Calculated properties

orthorhombic Sb2S3, Mo_i center
functional: DFT-HSE06
remark: this charge state isn't settled
nearest-neighbour distance dNN of Mo (neighbour: S), charge +6: 2.15 angstrom
nearest-neighbour distance dNN of Mo (neighbour: S), charge +5: 2.15 angstrom
nearest-neighbour distance dNN of Mo (neighbour: S), charge +3: 2.45 angstrom
nearest-neighbour distance dNN of Mo (neighbour: S), charge -2: 2.42 angstrom
nearest-neighbour distance dNN of Mo (neighbour: S), charge -3: 2.47 angstrom